{"compound": "AlBNSb", "space_group": "P3m1", "method": "PET-OMat-S (machine-learned potential)", "remark": "doubtful: it includes the strain energy of another functional's geometry", "formation energy from the elements [eV atom⁻¹]": 0.28}
{"compound": "TiO₂-II", "space_group": "Pbcn", "method": "DFT-PBE", "formation energy from the elements [eV atom⁻¹]": -3.02, "expt.": "TiO2 (rutile, P42/mnm): formation enthalpy -945 kJ/mol (298 K)"}
{"compound": "TiMo₃Se₄Te₄", "space_group": "Pm", "method": "rev-vdW-DF2", "formation energy from the elements [eV atom⁻¹]": -0.51}
{"compound": "Sc₂NiSe₄", "space_group": "Fd3̄m", "method": "PET-OMat-S (machine-learned potential)", "remark": "not the ground state", "formation energy from the elements [eV atom⁻¹]": -1.16}